transition-state theory on r2SCAN+rVV10 run on clean TiN(100), reaction W(CO)6 → W(CO)5* + CO* at a full inhibitor layer of butanethiol (bound by BuSH → C4H9S* + ½ H2; 5.6 per nm²), 10 Pa gas pressure, 1.78 nm² cell (remark: not checked against measurements; from a constrained structure, not a true saddle; its electronic state is in doubt; the inhibitors move aside, over an unknown barrier; the reference layer relaxed to a lower form; with estimated vibrations) finished: log10 of the prefactor of the reaction from the adsorbed state in s⁻¹ (250 °C) = 10.8, log10 of the rate constant of the reaction from the adsorbed state in s⁻¹ (250 °C) = -40.6
transition-state theory on r2SCAN+rVV10 run on amorphous Al2O3 with 7.2×10¹⁴ OH/cm², reaction SiMe2(C2H4CF3)(NMe2) → SiMe2(C2H4CF3)* + NMe2* (SiMe2(C2H4CF3)(NMe2) = (dimethylamino)dimethyl(3,3,3-trifluoropropyl)silane), 10 Pa gas pressure, 1.11 nm² cell (remark: this method missed its lab check on sticking probabilities; crowded by its periodic images; one patch of a glass that a learned potential made; other bonds change too; the slab has a lower form; with estimated vibrations) finished: log10 of the prefactor of the reaction from the adsorbed state in s⁻¹ (250 °C) = 11.5, log10 of the rate constant of the reaction from the adsorbed state in s⁻¹ (250 °C) = -3.4
transition-state theory on r2SCAN+rVV10 run on clean (0001) surface of ruthenium, reaction Hf(NMe2)4 → C8H23HfN4* + H* (by C-H scission; Hf(NMe2)4 = tetrakis(dimethylamido)hafnium) at a full inhibitor layer of pyridine (bound by pyridine → pyridine*; 2.5 per nm²), less one molecule per cell,, 10 Pa gas pressure, 1.57 nm² cell (remark: not checked against measurements; other bonds change too; the inhibitors move aside, over an unknown barrier; with estimated vibrations) finished: log10 of the prefactor of the reaction from the adsorbed state in s⁻¹ (250 °C) = 8.6, log10 of the rate constant of the reaction from the adsorbed state in s⁻¹ (250 °C) = 9.5, log10 of the reverse rate constant in s⁻¹ (250 °C) = 8.2, log10 of the reaction probability per collision (250 °C) = 0.0
transition-state theory on r2SCAN+rVV10 run on Mo(110)-(2×1)-O (0.5 ML, threefold hollow sites), reaction H2 → H* + H* (with one H going to the surface's O), 10 Pa gas pressure, 1.12 nm² cell (remark: this method missed its lab check on barriers; with estimated vibrations) finished: log10 of the prefactor of the reaction from the adsorbed state in s⁻¹ (250 °C) = 12.9, log10 of the rate constant of the reaction from the adsorbed state in s⁻¹ (250 °C) = 6.8
transition-state theory on r2SCAN+rVV10 run on amorphous SiO2 with 4.1 OH per nm², reaction O-[C3H9Si]* + MoF6 → O-MoF5* + [C3H9Si]F at a full inhibitor layer of (dimethylamino)trimethylsilane (bound by SiMe3(NMe2) + H* → SiC3H9* + C2H7N; 2.8 per nm²), less one molecule per cell,, 1.45 nm² cell, gas at 10 Pa (remark: not checked against measurements; an unconfirmed saddle; one patch of a glass that a learned potential made; the slab has a lower form; with estimated vibrations) finished: log10 of the prefactor of the reaction from the adsorbed state in s⁻¹ (400 °C) = 11.2, log10 of the rate constant of the reaction from the adsorbed state in s⁻¹ (400 °C) = 0.7
transition-state theory on r2SCAN+rVV10 run on amorphous HfO2 with 6.7 OH per nm², reaction O-[C5H13O2Si]* + HfCp2Me2 → O-Hf(C5H5)2Me* + [C5H13O2Si]Me* (HfCp2Me2 = bis(cyclopentadienyl)dimethylhafnium) at a full inhibitor layer of trimethoxy(propyl)silane (bound by Si(nPr)(OMe)3 + H* → SiC5H13O2* + CH4O; 2.5 per nm²), less one molecule per cell,, 1.19 nm² cell, gas at 10 Pa (remark: not checked against measurements; an unconfirmed saddle; one patch of a glass that a learned potential made; with estimated vibrations) finished: log10 of the prefactor of the reaction from the adsorbed state in s⁻¹ (250 °C) = 11.5, log10 of the rate constant of the reaction from the adsorbed state in s⁻¹ (250 °C) = -9.9
transition-state theory on r2SCAN+rVV10 run on AlN(0001), with NH2 on three in four of the top Al atoms and NH3 on the rest, carrying the product of Ru(tmm)(CO)3 → Ru(tmm)(CO)2* + CO, reaction Ru(tmm)(CO)2* + H2 → Ru(tmm)(CO)(H2)* + CO, 10 Pa gas pressure, 1.00 nm² cell (remark: not checked against measurements; the adsorbed and transition states count from slightly different forms of the surface; the polar slab has an unscreened field; the precursor's own reaction is doubtful; the reference surface relaxed to a lower form; with estimated vibrations) finished: log10 of the prefactor of the reaction from the adsorbed state in s⁻¹ (250 °C) = 11.2, log10 of the rate constant of the reaction from the adsorbed state in s⁻¹ (250 °C) = -9.3
transition-state theory on r2SCAN+rVV10 run on amorphous Ta2O5 with 4.7×10¹⁴ OH/cm², reaction O-H* + MoO2Cl2 → O-MoOCl2(OH)* at a full inhibitor layer of ethanol (bound by EtOH + OH* → C2H5O* + H2O; 4.7 per nm²), less one molecule per cell,, 10 Pa gas pressure, 1.27 nm² cell (remark: not checked against measurements; one patch of a glass that a learned potential made; the slab has a lower form; with estimated vibrations) finished: log10 of the prefactor of the reaction from the adsorbed state in s⁻¹ (400 °C) = 13.2, log10 of the rate constant of the reaction from the adsorbed state in s⁻¹ (400 °C) = 8.0
transition-state theory on r2SCAN+rVV10 run on clean (111) surface of copper, reaction HfCp(NMe2)3 → Hf(C5H5)(NMe2)2* + NMe2* (HfCp(NMe2)3 = (cyclopentadienyl)tris(dimethylamido)hafnium) at a full inhibitor layer of 1,3-dimethylimidazol-2-ylidene (bound by IMe → C5H7N2* + ½ H2; 3.4 per nm²), less one molecule per cell,, 10 Pa gas pressure, 1.48 nm² cell (remark: not checked against measurements; the inhibitors move aside, over an unknown barrier; with estimated vibrations) finished: log10 of the prefactor of the reaction from the adsorbed state in s⁻¹ (250 °C) = 9.8, log10 of the rate constant of the reaction from the adsorbed state in s⁻¹ (250 °C) = -18.1
transition-state theory on r2SCAN+rVV10 run on a-WO3 surface (4.1 OH nm⁻²) representing the native oxide of tungsten, reaction O-[C3H9Si]* + Ru(EtCp)2 → O-Ru(EtCp)* + [C3H9Si]EtCp (Ru(EtCp)2 = bis(ethylcyclopentadienyl)ruthenium) at a full inhibitor layer of (dimethylamino)trimethylsilane (bound by SiMe3(NMe2) + H* → SiC3H9* + C2H7N; 2.7 per nm²), 10 Pa gas pressure, 1.46 nm² cell (remark: not checked against measurements; from a constrained structure, not a true saddle; one patch of a glass that a learned potential made; with estimated vibrations) finished: log10 of the prefactor of the reaction from the adsorbed state in s⁻¹ (250 °C) = 13.2, log10 of the rate constant of the reaction from the adsorbed state in s⁻¹ (250 °C) = -35.5
transition-state theory on r2SCAN+rVV10 run on clean (110) surface of tungsten, reaction HfCp2Me2 → Hf(C5H5)2Me* + Me* (HfCp2Me2 = bis(cyclopentadienyl)dimethylhafnium) at a full inhibitor layer of butylphosphonic acid (bound by BuPO3H2 → PC4H10O3* + ½ H2; 5.4 per nm²), 10 Pa gas pressure, 1.48 nm² cell (remark: not checked against measurements; a surface atom is drawn up, over an unknown barrier; from a constrained structure, not a true saddle; its electronic state is in doubt; the inhibitors move aside, over an unknown barrier; with estimated vibrations) finished: log10 of the prefactor of the reaction from the adsorbed state in s⁻¹ (250 °C) = 10.0, log10 of the rate constant of the reaction from the adsorbed state in s⁻¹ (250 °C) = -100.5
transition-state theory on r2SCAN+rVV10 run on hydroxylated m-ZrO2(-111), bridging OH coverage 4.5 nm⁻², reaction C6H11* + H2 → C6H12 + H* at a full inhibitor layer of 3-hexyne (bound by hexyne + H* → C6H11*; 3.0 per nm²), 10 Pa gas pressure, 1.33 nm² cell (remark: this method missed its lab check on layers' densities and losses; the adsorbed and transition states count from slightly different forms of the surface; the reference surface relaxed to a lower form; with estimated vibrations) finished: log10 of the prefactor of the reaction from the adsorbed state in s⁻¹ (250 °C) = 11.5, log10 of the rate constant of the reaction from the adsorbed state in s⁻¹ (250 °C) = -15.2
transition-state theory on r2SCAN+rVV10 run on NH2/NH-terminated amorphous Si3N4 (4.3 NH2/nm², 4.3 NH/nm²), reaction [C2H3O2]* + MoOF4 → F* + [C2H3O2]MoOF3 at a full inhibitor layer of acetic acid (bound by AcOH + NH2* → C2H3O2* + NH3; 4.3 per nm²), less one molecule per cell,, 10 Pa gas pressure, 1.16 nm² cell (remark: not checked against measurements; from a constrained structure, not a true saddle; its edge-sharing tetrahedra may be unusually reactive; one patch of a glass that a learned potential made; the slab has a lower form; with estimated vibrations) finished: log10 of the prefactor of the reaction from the adsorbed state in s⁻¹ (400 °C) = 13.2, log10 of the rate constant of the reaction from the adsorbed state in s⁻¹ (400 °C) = -0.5
transition-state theory on r2SCAN+rVV10 run on hydrogen-passivated Si0.5Ge0.5(100)-(2×1) surface with a single H on every dimer atom, reaction Ge-H* + Si2H6 → Ge-SiH3* + SiH4, 10 Pa gas pressure, 1.22 nm² cell (remark: this method missed its lab check on sticking probabilities; one random arrangement of the alloy; with estimated vibrations) finished: log10 of the prefactor of the reaction from the adsorbed state in s⁻¹ (250 °C) = 12.5, log10 of the rate constant of the reaction from the adsorbed state in s⁻¹ (250 °C) = -7.3
transition-state theory on r2SCAN+rVV10 run on amorphous Si2N2O surface terminated with 1.7 NH2, 3.4 OH and 3.4 NH groups per nm², reaction O-H* + AsH3 → O-AsH2* + H2, 10 Pa gas pressure, 1.18 nm² cell (remark: this method missed its lab check on sticking probabilities; its edge-sharing tetrahedra may be unusually reactive; one patch of a glass that a learned potential made; the slab has a lower form; with estimated vibrations) finished: log10 of the prefactor of the reaction from the adsorbed state in s⁻¹ (250 °C) = 11.4, log10 of the rate constant of the reaction from the adsorbed state in s⁻¹ (250 °C) = -12.3
transition-state theory on r2SCAN+rVV10 run on wurtzite-structure (B4) CoO(0001) with 5.7 bridging OH per nm², standing in for the native oxide of cobalt, reaction Ru(tmm)(CO)3 → C7H5O3Ru* + H* (by C-H scission; Ru(tmm)(CO)3 = tricarbonyl(trimethylenemethane)ruthenium) at a full inhibitor layer of acetic acid (bound by AcOH + OH* → C2H3O2* + H2O; 5.7 per nm²), 10 Pa gas pressure, 1.40 nm² cell (remark: not checked against measurements; from a constrained structure, not a true saddle; with estimated vibrations) finished: log10 of the prefactor of the reaction from the adsorbed state in s⁻¹ (250 °C) = 12.9, log10 of the rate constant of the reaction from the adsorbed state in s⁻¹ (250 °C) = -15.1
transition-state theory on r2SCAN+rVV10 run on OH-covered Cu2O(100) (5.6 bridging OH per nm²), a model for native Cu oxide, reaction [C5H7O2]* + MoCl5 → Cl* + [C5H7O2]MoCl4* at a full inhibitor layer of acetylacetone (enol) (bound by Hacac + OH* → C5H7O2* + H2O; 2.8 per nm²), less one molecule per cell,, 10 Pa gas pressure, 1.43 nm² cell (remark: not checked against measurements; its electronic state is in doubt; with estimated vibrations) finished: log10 of the prefactor of the reaction from the adsorbed state in s⁻¹ (400 °C) = 13.2, log10 of the rate constant of the reaction from the adsorbed state in s⁻¹ (400 °C) = 1.4